PET-MAD-S 1.6+D3(BJ) (machine-learned potential) predicts that F6HgLi2Mg (P4/mmm) (remark: without LO-TO splitting) has a top optical phonon of 632 cm-1.